DFT results

Task: estimate the r2SCAN with spin–orbit coupling result for beta-tantalum hemihydride (structure optimized with r2SCAN, axes chosen so that c > b > a).
Answer: mean Fermi velocity v_F 6.32 ×10⁵ m/s

Task: estimate the PBEsol result for Hf2PdH2 (space group I4/mmm) (r2SCAN-optimized geometry).
Answer: mean Fermi velocity v_F 4.27 ×10⁵ m/s

Q: What does r2SCAN with spin–orbit coupling give for LuRhGe (space group Pnma) (r2SCAN structure, axes b < a < c)?
A: The mean Fermi velocity v_F is 4.40 ×10⁵ m/s.

Task: estimate the r2SCAN with spin–orbit coupling result for TlS (thallium monosulfide) (space group R-3m) (r2SCAN-optimized geometry) (remark: without dispersion, so weakly bound layers or chains may lie too far apart; its Fermi surface is small, so slight doping could change this greatly; it has a gap, or nearly one, in some functional, so may be no metal).
Answer: mean Fermi velocity v_F 3.80 ×10⁵ m/s

Task: estimate the LAK result for CaRhSn2 (space group Cmcm) (relaxed using the r2SCAN functional, a the shortest axis and b the longest).
Answer: mean Fermi velocity v_F 6.99 ×10⁵ m/s

Task: estimate the r2SCAN result for D011 Al3Ni (after r2SCAN structural relaxation, unit cell with c < a < b).
Answer: mean Fermi velocity v_F 7.57 ×10⁵ m/s

Task: estimate the r2SCAN result for V8N (space group P42/mnm) (r2SCAN-optimized geometry).
Answer: mean Fermi velocity v_F 2.80 ×10⁵ m/s

Task: estimate the PBEsol result for NbSiAs (space group P4/nmm) (r2SCAN structure).
Answer: mean Fermi velocity v_F 4.19 ×10⁵ m/s